{"formula": "Th7Zr3O20", "sg": "P-1", "xc": "r²SCAN", "shear elastic modulus [GPa]": 71, "Young modulus [GPa]": 187}
{"formula": "WO(PO4)F(100) surface", "sg": "P-1", "xc": "HSE06, as a correction to r2SCAN+rVV10", "IP_HSE06 [eV]": 10.76, "HSE06 electron affinity [eV]": 6.00}
{"formula": "CuNO3", "sg": "R-3c", "case": "(11-20) surface", "xc": "r2SCAN+U+rVV10", "surface energy γ [J/m^2]": 0.55}
{"formula": "MgHfF6", "sg": "Fm-3m", "xc": "r²SCAN", "shear elastic modulus [GPa]": 41, "Young modulus [GPa]": 105}
{"formula": "B7AsO12", "sg": "P-1", "xc": "r²SCAN", "atomic volume [Å³/atom]": 12.3}
{"formula": "cubic SrTiO3", "experimental value": "bulk modulus 174.1 GPa (adiabatic)", "xc": "r2SCAN+U+rVV10", "bulk modulus B0 [GPa]": 193}
{"formula": "PbPr6O4(PO4)4", "sg": "P-1", "xc": "HSE06", "static dielectric constant": 24.4}
{"formula": "Ba2PdSi(001) surface", "sg": "P21/m", "xc": "r²SCAN", "E_vac − EF [eV]": 1.70}